Calculated properties

crystal & case & method & remark & stiffness coefficient C11 [GPa] & stiffness coefficient C22 [GPa] & stiffness coefficient C33 [GPa] & stiffness coefficient C23 [GPa] & stiffness coefficient C13 [GPa] & stiffness coefficient C12 [GPa] \\
\hline
Hf0.5Zr0.5O2:Zn (Pca2₁, 3.12% cation-site substitution, 1.56% of O sites vacant for charge balance) & (001) film at +2% biaxial strain, one quasi-random Zr16Hf15ZnO63 cell, single domain, axis 1 the long one and 3 along the polarization as counted from fluorite & DFT (LDA) & not checked against measurements & 304 & 367 & 350 & 116 & 98 & 102 \\
polar orthorhombic (Pca21) HfO2 with Y on 6.25% of the cation sites and Nb on 6.25% of the cation sites & (001) film at +2% biaxial strain, one quasi-random Hf28Y2Nb2O64 cell, single domain, axis 1 the long one and 3 along the polarization as counted from fluorite & r2SCAN+rVV10 & not checked against measurements & 241 & 371 & 357 & 107 & 64 & 70 \\